Computed values

trigonal Cd<sub>2</sub>Be<sub>4</sub>S<sub>3</sub>Se<sub>3</sub> (P3m1) by PBEsol → incompressibility 72 GPa
cubic SrPb<sub>3</sub>S<sub>4</sub> (Pm-3m) by r²SCAN → incompressibility 57 GPa
monoclinic barium hafnium sulfide (BaHfS<sub>3</sub>) (C2/m) by PBEsol → incompressibility 45 GPa
monoclinic Sc<sub>4</sub>SiO<sub>8</sub> (C2/m) by PBEsol → incompressibility 159 GPa